Simulation summary

## otherwise H-covered Si(001)-2×1 with rebonded SB steps, reaction PH3(g) → PH2* + H* (dissociative adsorption) at two neighbouring rebonded atoms at a step's foot (bare Si and bare Si), 4.73 nm² cell
r2SCAN+rVV10 results
remark: this method missed its lab check on barriers
activation barrier (from the adsorbed state): 0.04 eV
transition-state energy (relative to the separated reactants): -0.92 eV
reverse barrier: 1.67 eV

## tetragonal α-cristobalite SiO2(101) slab covered by 2.4 OSi(CH3)3 and 2.4 OH per nm², etch step (*O)Si(CH3)3 + SF4(g) → (*O)SiF(CH3)2 + CH3(SF3)(g) (SF4 replacing CH3), lateral cell area of 1.63 nm²
ωB97M-V//r2SCAN+rVV10 with a CCSD(T) cluster correction results
remark: r2SCAN+rVV10 missed its lab check on barriers; a lower path may exist
activation barrier (from the adsorbed state): 2.45 eV
transition-state energy (relative to the separated reactants): 2.11 eV
reverse barrier (from the adsorbed products): 4.75 eV
overall barrier (largest rise from any state to a later one, desorption included): 2.45 eV